- Fm-3m Rb2S(111) on R-3m Ge4As2Te7(0001): r²SCAN+rVV10 separation work 0.22 J m⁻², shortest nearest-neighbor distance across the interface 3.56 Å, interfacial dipole energy -1.35 eV